Computed values

When the Mo adatom on Mo/Si-terminated C11b MoSi2(110) (ideal cut) is calculated with GGA-PBEsol (remark: the same calculation in r2SCAN missed its lab check on pure metals' adatoms; its lowest form is Mo on Si's site plus Si adatom; this ideal face wouldn't be stable in equilibrium; may not be converged with the cell's size), the Arrhenius activation energy for diffusion (formation + migration) in direction [-110], stoichiometric material at 300 °C is 3.84 eV and the activation energy Q for diffusion transverse to [-110], formation plus migration, at exact stoichiometry and 300 °C is 3.76 eV.